compound, space group, system, functional, E_surf [J m⁻²]
W2O5, "Cmmm, #65", (110) surface, DFT-r2SCAN, 0.87